Calculated properties

| crystal | symmetry | case | method | remark | result |
|---|---|---|---|---|---|
| periclase (magnesium monoxide) | - | Na interstitial, charge +1, no free-carrier scattering, 1e20 defects/cm³ | r2SCAN + T-matrix and Boltzmann transport | this method missed its lab check on dopants that give free carriers; the defect's scattering is probably a little low; may not be converged in the phonon mesh | phonon thermal conductivity at 300 K including only the defect's force-constant perturbation and not its mass 34.0 W m⁻¹ K⁻¹ |
| gallium(III) antimonide-I | - | Ta at the Ga position, neutral, 2 unpaired electrons, 1e20 defects/cm³ | PBEsol (partly with r2SCAN force constants) + T-matrix and Boltzmann transport | the same calculation in r2SCAN missed its lab check; leaves out scattering by the defect's spin or reorientation; the host's gap nearly or wholly closes in this functional; sensitive to a small gap between the defect's levels | phonon thermal conductivity at 300 K with the defect's mass mismatch but unchanged force constants 18.1 W m⁻¹ K⁻¹; lattice thermal conductivity at 300 K with defect scattering from force-constant changes only 16.4 W m⁻¹ K⁻¹ |
| wurtzite AlN | P63mc | interstitial Pt, neutral, 1e20 defects/cm³ | r2SCAN + T-matrix and Boltzmann transport | this method missed its lab check | phonon thermal conductivity normal to the c-axis at 300 K 72.0 W m⁻¹ K⁻¹; κ<sub>L</sub> ∥ c at 300 K 82.5 W m⁻¹ K⁻¹ |
| 4H-carborundum | P6<sub>3</sub>mc | Cu at the Si position, 4H polytype, hexagonal (h) Si site, charge -2, 1 unpaired electron, no free-carrier scattering, 1e20 defects/cm³, averaged over directions | PBEsol (partly with r2SCAN force constants) + T-matrix and Boltzmann transport | the same calculation in r2SCAN missed its lab check on dopants that give free carriers; the defect's scattering is probably a little low; leaves out scattering by the defect's spin or reorientation; rough, as its electronic state depends on the k-points; sensitive to a small gap between the defect's levels | lattice thermal conductivity at 300 K with defect scattering from force-constant changes only 158 W m⁻¹ K⁻¹ |
| zinc-blende boron monophosphide | F-43m | Na at the B position, charge +1, 1 unpaired electron, Na relaxed off the site, no free-carrier scattering | r2SCAN + T-matrix and Boltzmann transport | this method missed its lab check on dopants that give free carriers; leaves out scattering by the defect's spin or reorientation; rough, as its spin state depends on the k-points; rough, as an atom is too loosely held to be harmonic; its structure depends on the supercell's size | lattice thermal conductivity κ<sub>L</sub> (300 K, 1e17 defects/cm³) 459 W m⁻¹ K⁻¹; lattice component of the thermal conductivity at 300 K with 1 × 10¹⁸ defects per cm³ 432 W m⁻¹ K⁻¹; lattice thermal conductivity κ<sub>l</sub> (300 K, 1e19 defects/cm³) 319 W m⁻¹ K⁻¹; lattice thermal conductivity at 300 K for a defect concentration of 1 × 10²⁰ cm⁻³ 122 W m⁻¹ K⁻¹; κ<sub>lat</sub>(300 K) at a defect concentration of 1×10²¹ cm⁻³ 27.5 W m⁻¹ K⁻¹ |
| α-gallium sesquioxide | R-3c | S at the O position, neutral, averaged over directions | HSE06 (partly with r2SCAN force constants) + T-matrix and Boltzmann transport | the same calculation in r2SCAN missed its lab check | lattice thermal conductivity κ<sub>L</sub> (300 K, 1e17 defects/cm³) 14.7 W m⁻¹ K⁻¹; lattice component of the thermal conductivity at 300 K with 1 × 10¹⁸ defects per cm³ 14.7 W m⁻¹ K⁻¹; lattice thermal conductivity κ<sub>l</sub> (300 K, 1e19 defects/cm³) 14.5 W m⁻¹ K⁻¹; lattice thermal conductivity at 300 K for a defect concentration of 1 × 10²⁰ cm⁻³ 13.2 W m⁻¹ K⁻¹; κ<sub>lat</sub>(300 K) at a defect concentration of 1×10²¹ cm⁻³ 8.61 W m⁻¹ K⁻¹ |
| m-hafnium(IV) oxide | - | Mg interstitial, charge +2, no free-carrier scattering, 1e20 defects/cm³, averaged over directions | r2SCAN + T-matrix and Boltzmann transport | this method missed its lab check on dopants that give free carriers; the defect's scattering is probably a little low; the host's anharmonic force constants fit less well than usual | lattice contribution to thermal conductivity at 300 K including boundary scattering with L<sub>b</sub> = 20 nm 4.59 W m⁻¹ K⁻¹; lattice contribution to thermal conductivity at 300 K including boundary scattering with L<sub>b</sub> = 100 nm 6.85 W m⁻¹ K⁻¹; lattice contribution to thermal conductivity at 300 K including boundary scattering with L<sub>b</sub> = 1000 nm 9.46 W m⁻¹ K⁻¹ |
| α-Al2O3 | R-3c | V on Al's site, charge +2, no free-carrier scattering, 1e20 defects/cm³, averaged over directions | PBEsol (partly with r2SCAN force constants) + T-matrix and Boltzmann transport | the same calculation in r2SCAN missed its lab check on dopants that give free carriers; the defect's scattering is probably a little low | lattice contribution to thermal conductivity at 300 K including boundary scattering with L<sub>b</sub> = 20 nm 10.6 W m⁻¹ K⁻¹; lattice contribution to thermal conductivity at 300 K including boundary scattering with L<sub>b</sub> = 100 nm 17.0 W m⁻¹ K⁻¹; lattice contribution to thermal conductivity at 300 K including boundary scattering with L<sub>b</sub> = 1000 nm 25.0 W m⁻¹ K⁻¹ |
| wurtzite beryllium monoxide | - | As interstitial, charge +3, no free-carrier scattering, 1e20 defects/cm³, averaged over directions | HSE06 (partly with r2SCAN force constants) + T-matrix and Boltzmann transport | the same calculation in r2SCAN missed its lab check on dopants that give free carriers; the defect's scattering is probably a little low | lattice contribution to thermal conductivity at 300 K including boundary scattering with L<sub>b</sub> = 20 nm 32.7 W m⁻¹ K⁻¹; lattice contribution to thermal conductivity at 300 K including boundary scattering with L<sub>b</sub> = 100 nm 54.5 W m⁻¹ K⁻¹; lattice contribution to thermal conductivity at 300 K including boundary scattering with L<sub>b</sub> = 1000 nm 74.6 W m⁻¹ K⁻¹ |
| zinc-blende ZnSe | - | Ge at the Zn position, charge +2, no free-carrier scattering, 1e20 defects/cm³ | HSE06 (partly with r2SCAN force constants) + T-matrix and Boltzmann transport | the same calculation in r2SCAN missed its lab check on dopants that give free carriers; the defect's scattering is probably a little low; the change in the bonds probably reaches beyond the atoms calculated | lattice contribution to thermal conductivity at 300 K including boundary scattering with L<sub>b</sub> = 20 nm 3.34 W m⁻¹ K⁻¹; lattice contribution to thermal conductivity at 300 K including boundary scattering with L<sub>b</sub> = 100 nm 6.30 W m⁻¹ K⁻¹; lattice contribution to thermal conductivity at 300 K including boundary scattering with L<sub>b</sub> = 1000 nm 10.5 W m⁻¹ K⁻¹ |
| IGZO | R3m | Pt at the Ga position, ordered model, charge -1, Pt relaxed off the site, no free-carrier scattering, averaged over directions | r2SCAN + T-matrix and Boltzmann transport | this method missed its lab check on dopants that give free carriers; the defect's scattering is probably a little low; the real, disordered material conducts heat much less well | lattice thermal conductivity κ<sub>L</sub> (300 K, 1e17 defects/cm³) 24.0 W m⁻¹ K⁻¹; lattice component of the thermal conductivity at 300 K with 1 × 10¹⁸ defects per cm³ 23.8 W m⁻¹ K⁻¹; lattice thermal conductivity κ<sub>l</sub> (300 K, 1e19 defects/cm³) 22.5 W m⁻¹ K⁻¹; lattice thermal conductivity at 300 K for a defect concentration of 1 × 10²⁰ cm⁻³ 16.8 W m⁻¹ K⁻¹; κ<sub>lat</sub>(300 K) at a defect concentration of 1×10²¹ cm⁻³ 8.58 W m⁻¹ K⁻¹ |
| cubic aluminium antimonide | - | Mo at the Al position, charge +1, 2 unpaired electrons, no free-carrier scattering | PBEsol (partly with r2SCAN force constants) + T-matrix and Boltzmann transport | the same calculation in r2SCAN missed its lab check on dopants that give free carriers; the defect's scattering is probably a little low; leaves out scattering by the defect's spin or reorientation | lattice thermal conductivity κ<sub>L</sub> (300 K, 1e17 defects/cm³) 40.7 W m⁻¹ K⁻¹; lattice component of the thermal conductivity at 300 K with 1 × 10¹⁸ defects per cm³ 40.2 W m⁻¹ K⁻¹; lattice thermal conductivity κ<sub>l</sub> (300 K, 1e19 defects/cm³) 35.9 W m⁻¹ K⁻¹; lattice thermal conductivity at 300 K for a defect concentration of 1 × 10²⁰ cm⁻³ 21.6 W m⁻¹ K⁻¹; κ<sub>lat</sub>(300 K) at a defect concentration of 1×10²¹ cm⁻³ 8.38 W m⁻¹ K⁻¹ |
| β-trisilicon tetranitride | - | As at the N position, 6h N site, charge -2, As relaxed off the site, no free-carrier scattering, 1e20 defects/cm³, averaged over directions | HSE06 (partly with r2SCAN force constants) + T-matrix and Boltzmann transport | the same calculation in r2SCAN missed its lab check on dopants that give free carriers; may not be converged in the phonon mesh; this method makes the pure crystal's conductivity far too high | phonon thermal conductivity at 300 K with the defect's mass mismatch but unchanged force constants 99.7 W m⁻¹ K⁻¹ |
| zinc-blende ZnTe | - | As at the Te position, charge -1, no free-carrier scattering, 1e20 defects/cm³ | PBEsol (partly with r2SCAN force constants) + T-matrix and Boltzmann transport | the same calculation in r2SCAN missed its lab check on dopants that give free carriers | phonon thermal conductivity at 300 K with the defect's mass mismatch but unchanged force constants 20.1 W m⁻¹ K⁻¹ |
| zinc-blende gallium monoarsenide | - | B interstitial, charge -1, no free-carrier scattering | HSE06 (partly with r2SCAN force constants) + T-matrix and Boltzmann transport | the same calculation in r2SCAN missed its lab check on dopants that give free carriers; the defect's scattering is probably a little low; from a small supercell, whose images affect the defect strongly | lattice thermal conductivity κ<sub>L</sub> (300 K, 1e17 defects/cm³) 46.0 W m⁻¹ K⁻¹; lattice component of the thermal conductivity at 300 K with 1 × 10¹⁸ defects per cm³ 44.5 W m⁻¹ K⁻¹; lattice thermal conductivity κ<sub>l</sub> (300 K, 1e19 defects/cm³) 35.0 W m⁻¹ K⁻¹; lattice thermal conductivity at 300 K for a defect concentration of 1 × 10²⁰ cm⁻³ 16.6 W m⁻¹ K⁻¹; κ<sub>lat</sub>(300 K) at a defect concentration of 1×10²¹ cm⁻³ 6.02 W m⁻¹ K⁻¹ |
| diamond cubic elemental silicon | - | Se on a lattice site, neutral, 1e20 defects/cm³ | PBEsol (partly with r2SCAN force constants) + T-matrix and Boltzmann transport | the same calculation in r2SCAN missed its lab check; rough, as its electronic state depends on the k-points; the force constants are rough; sensitive to a small gap between the defect's levels | lattice contribution to thermal conductivity at 300 K including boundary scattering with L<sub>b</sub> = 20 nm 11.1 W m⁻¹ K⁻¹; lattice contribution to thermal conductivity at 300 K including boundary scattering with L<sub>b</sub> = 100 nm 18.7 W m⁻¹ K⁻¹; lattice contribution to thermal conductivity at 300 K including boundary scattering with L<sub>b</sub> = 1000 nm 28.1 W m⁻¹ K⁻¹ |
| wurtzite zinc monoxide | P6<sub>3</sub>mc | Fe interstitial, charge +3, 5 unpaired electrons, no free-carrier scattering, 1e20 defects/cm³ | r2SCAN + T-matrix and Boltzmann transport | this method missed its lab check on dopants that give free carriers; the defect's scattering is probably a little low; leaves out scattering by the defect's spin or reorientation | phonon thermal conductivity normal to the c-axis at 300 K 19.9 W m⁻¹ K⁻¹; κ<sub>L</sub> ∥ c at 300 K 20.5 W m⁻¹ K⁻¹ |